Calculated properties

Q: What does HSE06@PBE give for Sr4Bi2O (space group I4/mmm)?
A: The computed electronic band gap is 1.57 eV.

Q: What does DFT-r2SCAN give for Ti3IrSi4 (space group Pm) (+1.6% biaxial strain in the (001) plane, other dimensions held)?
A: The computed electronic band gap is 0.00 eV.